Formula  Symmetry  experiment  Method  Result
BaSrSnO4  No. 63  -  r²SCAN shifted to the HSE06 gap  RI (long-wavelength limit) 1.90; high-frequency dielectric constant 3.62; real part of the complex refractive index at 589 nm 1.94; birefringence Δn at long wavelengths 0.036; birefringence Δn at 589 nm 0.039; Abbe number Vd 38
CaHAsO4  No. 13  CaHAsO4 (weilite, P-1): refractive index 1.688 (at 589 nm)  r²SCAN shifted to the HSE06 gap  RI (long-wavelength limit) 1.71; high-frequency dielectric constant 2.92; real part of the complex refractive index at 589 nm 1.73; birefringence Δn at long wavelengths 0.063; birefringence Δn at 589 nm 0.065; Abbe number Vd 57
ordered Ga0.75Al0.25N  No. 6  -  r²SCAN shifted to the HSE06 gap  RI (long-wavelength limit) 2.16; high-frequency dielectric constant 4.67; real part of the complex refractive index at 589 nm 2.22; birefringence Δn at long wavelengths 0.028; birefringence Δn at 589 nm 0.031; Abbe number Vd 29
C24H20I2N4O10  No. 2  -  r²SCAN+rVV10 shifted to the HSE06 gap  RI (long-wavelength limit) 1.88; high-frequency dielectric constant 3.53; real part of the complex refractive index at 589 nm 2.04; birefringence Δn at long wavelengths 0.483; birefringence Δn at 589 nm 0.504; direct absorption onset at α = 1 μm⁻¹ 2.22 eV
CuNiGe2O6  No. 15  -  r²SCAN+U shifted to the HSE06 gap  RI (long-wavelength limit) 1.86; high-frequency dielectric constant 3.48; real part of the complex refractive index at 589 nm 1.90; birefringence Δn at long wavelengths 0.055; birefringence Δn at 589 nm 0.059; Abbe number Vd 37
Gd2Hf2O5S2  No. 139  -  r²SCAN shifted to the HSE06 gap  RI (long-wavelength limit) 2.18; high-frequency dielectric constant 4.77; real part of the complex refractive index at 589 nm 2.25; birefringence Δn at long wavelengths 0.006; birefringence Δn at 589 nm 0.013; Abbe number Vd 25
Rb2NpO4  No. 139  -  r²SCAN shifted to the HSE06 gap  RI (long-wavelength limit) 1.89; high-frequency dielectric constant 3.59; real part of the complex refractive index at 589 nm 1.94; birefringence Δn at long wavelengths 0.001; birefringence Δn at 589 nm 0.026; Abbe number Vd 24
KCoF4  No. 63  -  r²SCAN+U shifted to the HSE06 gap  RI (long-wavelength limit) 1.53; high-frequency dielectric constant 2.33; real part of the complex refractive index at 589 nm 1.55; birefringence Δn at long wavelengths 0.078; birefringence Δn at 589 nm 0.086; Abbe number Vd 29
Rb4Ga2S5  No. 2  -  r²SCAN+rVV10 shifted to the HSE06 gap  RI (long-wavelength limit) 1.96; high-frequency dielectric constant 3.86; real part of the complex refractive index at 589 nm 2.03; birefringence Δn at long wavelengths 0.073; birefringence Δn at 589 nm 0.085; Abbe number Vd 21
MgGa2TeSe6  No. 15  -  r²SCAN+rVV10 shifted to the HSE06 gap  RI (long-wavelength limit) 3.21; high-frequency dielectric constant 10.3; real part of the complex refractive index at 589 nm 3.87; birefringence Δn at long wavelengths 0.147; birefringence Δn at 589 nm 0.449; direct absorption onset at α = 1 μm⁻¹ 1.59 eV
LuInO3  No. 62  -  r²SCAN shifted to the HSE06 gap  RI (long-wavelength limit) 2.01; high-frequency dielectric constant 4.03; real part of the complex refractive index at 589 nm 2.04; birefringence Δn at long wavelengths 0.032; birefringence Δn at 589 nm 0.033; Abbe number Vd 39
Fe2RhCl8  No. 8  -  r²SCAN+U+rVV10 shifted to the HSE06 gap  RI (long-wavelength limit) 2.15; high-frequency dielectric constant 4.64; real part of the complex refractive index at 589 nm 2.45; birefringence Δn at long wavelengths 0.284; birefringence Δn at 589 nm 0.510; direct absorption onset at α = 1 μm⁻¹ 1.39 eV
Cs3(B12H12)At  R-3m  -  r²SCAN shifted to the HSE06 gap  RI (long-wavelength limit) 1.78; high-frequency dielectric constant 3.18; real part of the complex refractive index at 589 nm 1.82; birefringence Δn at long wavelengths 0.007; birefringence Δn at 589 nm 0.009; Abbe number Vd 35
Pu2F5  No. 15  -  r²SCAN shifted to the HSE06 gap  RI (long-wavelength limit) 2.14; high-frequency dielectric constant 4.58; birefringence Δn at long wavelengths 0.720; birefringence Δn at 589 nm 1.150; direct absorption onset at α = 1 μm⁻¹ 1.53 eV; calculated absorption onset energy minus bandgap 0.01 eV
RbMgPuBr6  P-31c  -  r²SCAN+rVV10 shifted to the HSE06 gap  RI (long-wavelength limit) 1.68; high-frequency dielectric constant 2.81; real part of the complex refractive index at 589 nm 1.70; birefringence Δn at long wavelengths 0.030; birefringence Δn at 589 nm 0.034; Abbe number Vd 44
YNbO2(SeO3)2  Cmce  -  r²SCAN shifted to the HSE06 gap  RI (long-wavelength limit) 2.01; high-frequency dielectric constant 4.04; real part of the complex refractive index at 589 nm 2.06; birefringence Δn at long wavelengths 0.206; birefringence Δn at 589 nm 0.234; Abbe number Vd 29
LiBaF4  No. 2  -  r²SCAN shifted to the HSE06 gap  RI (long-wavelength limit) 1.63; high-frequency dielectric constant 2.65; real part of the complex refractive index at 589 nm 1.71; birefringence Δn at long wavelengths 0.279; birefringence Δn at 589 nm 0.390; Abbe number Vd 8.5
CsPaOBr4  No. 12  -  r²SCAN shifted to the HSE06 gap + spin-orbit coupling  RI (long-wavelength limit) 1.87; high-frequency dielectric constant 3.51; real part of the complex refractive index at 589 nm 1.92; birefringence Δn at long wavelengths 0.124; birefringence Δn at 589 nm 0.150; Abbe number Vd 23
C9H15N3O  No. 2  -  r²SCAN+rVV10 shifted to the HSE06 gap  RI (long-wavelength limit) 1.70; high-frequency dielectric constant 2.89; real part of the complex refractive index at 589 nm 1.73; birefringence Δn at long wavelengths 0.284; birefringence Δn at 589 nm 0.321; Abbe number Vd 30
PbHo2S4  Pnma  -  r²SCAN shifted to the HSE06 gap  RI (long-wavelength limit) 2.62; high-frequency dielectric constant 6.85; real part of the complex refractive index at 589 nm 2.80; birefringence Δn at long wavelengths 0.030; birefringence Δn at 589 nm 0.031; Abbe number Vd 12
CaScH5  No. 15  -  r²SCAN shifted to the HSE06 gap  RI (long-wavelength limit) 2.10; high-frequency dielectric constant 4.39; real part of the complex refractive index at 589 nm 2.19; birefringence Δn at long wavelengths 0.064; birefringence Δn at 589 nm 0.079; direct absorption onset at α = 1 μm⁻¹ 3.72 eV
Y2SbH3  No. 12  -  r²SCAN shifted to the HSE06 gap  RI (long-wavelength limit) 3.61; high-frequency dielectric constant 13.0; real part of the complex refractive index at 589 nm 3.59; birefringence Δn at long wavelengths 0.289; birefringence Δn at 589 nm 0.742; direct absorption onset at α = 1 μm⁻¹ 0.89 eV
C6H6CuN8O4  P21/c  -  r²SCAN+rVV10 shifted to the HSE06 gap  RI (long-wavelength limit) 1.68; high-frequency dielectric constant 2.82; real part of the complex refractive index at 589 nm 1.70; birefringence Δn at long wavelengths 0.101; birefringence Δn at 589 nm 0.107; Abbe number Vd 47
palmierite-type Sr3V2O8  -  -  r²SCAN shifted to the HSE06 gap  RI (long-wavelength limit) 1.95; high-frequency dielectric constant 3.80; real part of the complex refractive index at 589 nm 1.99; birefringence Δn at long wavelengths 0.026; birefringence Δn at 589 nm 0.027; Abbe number Vd 32
Fe9Ti7O24  No. 1  -  r²SCAN+U shifted to the HSE06 gap  RI (long-wavelength limit) 2.37; high-frequency dielectric constant 5.62; real part of the complex refractive index at 589 nm 2.28; birefringence Δn at long wavelengths 0.171; birefringence Δn at 589 nm 0.243; direct absorption onset at α = 1 μm⁻¹ 1.65 eV
SrBiO(BO3)  No. 14  -  r²SCAN shifted to the HSE06 gap  RI (long-wavelength limit) 1.95; high-frequency dielectric constant 3.81; real part of the complex refractive index at 589 nm 2.00; birefringence Δn at long wavelengths 0.075; birefringence Δn at 589 nm 0.084; Abbe number Vd 29
HgAs2O6  P-31m  -  r²SCAN shifted to the HSE06 gap  RI (long-wavelength limit) 2.00; high-frequency dielectric constant 4.01; real part of the complex refractive index at 589 nm 2.05; birefringence Δn at long wavelengths 0.003; birefringence Δn at 589 nm 0.002; Abbe number Vd 28
RbZr2(PO4)3  No. 167  -  r²SCAN shifted to the HSE06 gap  RI (long-wavelength limit) 1.66; high-frequency dielectric constant 2.76; real part of the complex refractive index at 589 nm 1.68; birefringence Δn at long wavelengths 0.023; birefringence Δn at 589 nm 0.024; Abbe number Vd 49
K3AgNi2F9  No. 12  -  r²SCAN+U shifted to the HSE06 gap  RI (long-wavelength limit) 1.71; high-frequency dielectric constant 2.92; real part of the complex refractive index at 589 nm 2.01; birefringence Δn at long wavelengths 0.215; birefringence Δn at 589 nm 0.529; direct absorption onset at α = 1 μm⁻¹ 2.02 eV
C28H18N4O4S4  No. 2  -  r²SCAN+rVV10 shifted to the HSE06 gap  RI (long-wavelength limit) 1.87; high-frequency dielectric constant 3.50; real part of the complex refractive index at 589 nm 2.04; birefringence Δn at long wavelengths 0.249; birefringence Δn at 589 nm 0.290; direct absorption onset at α = 1 μm⁻¹ 2.07 eV
K2CeCl6  No. 12  -  r²SCAN+rVV10 shifted to the HSE06 gap  RI (long-wavelength limit) 1.76; high-frequency dielectric constant 3.10; real part of the complex refractive index at 589 nm 1.82; birefringence Δn at long wavelengths 0.011; birefringence Δn at 589 nm 0.012; Abbe number Vd 16
Al2PuCmO6  No. 8  -  r²SCAN shifted to the HSE06 gap  RI (long-wavelength limit) 2.05; high-frequency dielectric constant 4.18; real part of the complex refractive index at 589 nm 2.09; birefringence Δn at long wavelengths 0.042; birefringence Δn at 589 nm 0.053; Abbe number Vd 25